| Crystal | Case | Theory | Remark | Result |
|---|---|---|---|---|
| a-InGaZnO4:H_i | Fermi energy at EC, chemical potential set by ½H2 | DD-PBE0 | a learned potential made the glass; not checked against measurements | site-to-site standard deviation of the formation energy in charge state +1 0.25 eV; std. dev. of ΔEf among defect sites (charge state -1, only hydride sites kept at -1) 0.32 eV |
| Cl on O's site in amorphous In-Ga-Zn oxide (In:Ga:Zn = 5:1:6) | Fermi level at the conduction band minimum, against ½Cl2 and ½O2 | HISS | a learned potential made the glass; not checked against measurements; some sites trap no further electrons | site-to-site standard deviation of the formation energy in charge state +1 0.42 eV |
| vacant O site in amorphous In–Ga oxide (In:Ga = 1:1) | Fermi energy at EC, chemical potential set by ½O2 | HISS | a learned potential made the glass; not checked against measurements | site-to-site standard deviation of the formation energy in charge state +2 0.86 eV |
| F-doped amorphous Ga-Zn-O (one F_O, Ga:Zn = 1:5) | EF at the conduction band edge, referenced to half the total energies of F2 and O2 | HSE06 (relaxed in HSE06) | a learned potential made the glass; not checked against measurements | site-to-site standard deviation of the formation energy in charge state +1 0.31 eV |
| interstitial H in amorphous In-Ga-Zn oxide (In:Ga:Zn = 2:1:1) | Fermi level at the conduction band minimum, against ½H2 | r2SCAN | a learned potential made the glass; not checked against measurements | site-to-site standard deviation of the formation energy in charge state +1 0.23 eV; std. dev. of ΔEf among defect sites (charge state -1, only hydride sites kept at -1) 0.22 eV |
| fluorine interstitial (F_i) in amorphous In-Zn oxide with In:Zn = 1:1 | Fermi energy at EC, chemical potential set by ½F2 | HSE06 | a learned potential made the glass; not checked against measurements | site-to-site standard deviation of the formation energy in charge state -1 0.29 eV |
| hydrogen interstitial (H_i) in amorphous In-Zn oxide with In:Zn = 1:2 | Fermi energy at EC, chemical potential set by ½H2 | HSE06 | a learned potential made the glass; not checked against measurements | site-to-site standard deviation of the formation energy in charge state +1 0.22 eV |
| substitutional hydrogen on an oxygen site, H_O, in amorphous indium gallium zinc oxide (In:Ga:Zn = 1:2:1) | EF at the conduction band edge, referenced to half the total energies of O2 and H2 | HSE06 (relaxed in HSE06) | a learned potential made the glass; not checked against measurements | site-to-site standard deviation of the formation energy in charge state +1 0.32 eV |